Cr3Te2Se2 (P-3m1) | r²SCAN+rVV10 | atomic volume: 22.4 Å³ per atom
LuHfVB6 (Pbam, no. 55) | HSE06 | net magnetization: 0.00 Bohr magnetons per atom
CsKHfO3 (Pnma) | r2SCAN | shear modulus μ: 21 GPa | Young's modulus E: 55 GPa
TiTa2O6 (P42/mnm) | HSE06 | theoretical energy band gap: 0.73 eV
Ba2AuAs (Cmcm, no. 63) | r²SCAN+rVV10 | K_0: 31 GPa
ordered ScSe0.5S0.5 (P63/mmc, no. 194) | r2SCAN | K_0: 99 GPa
Ba2NiTeO6 (P-3m1, no. 164) | r²SCAN+U | volumetric mass density: 6.71 g/cm^3 | energy relative to the most stable decomposition products: -39 meV/atom
NaMgAs (P4/nmm, no. 129), temperature: 900, bands: hse06, carriers: holes, doping: 19 | strained cells' levels (r²SCAN, without spin-orbit coupling) | valence-band deformation potential: 3.1 eV
MgAuZn2 (F-43m, no. 216), (331) facet | r2SCAN | E_surf: 0.78 J m⁻²
Cu12MgAl3S16 (I-43m, no. 217) | r²SCAN, for the best-conducting or the mean polarisation | lowest plasmon energy for the electric field along the most conductive direction or averaged over directions: 2.09 eV
ordered Ta0.5Nb0.5 (Pm-3m, no. 221) | r2SCAN | theoretical energy band gap: 0.00 eV
cubic perovskite barium zirconate | r2SCAN | volumetric mass density: 6.18 g/cm^3 | energy relative to the most stable decomposition products: -52 meV/atom | cohesive energy E_c: 6.85 eV atom⁻¹; vs lab value: density 6.26 g/cm³ (pycnometry)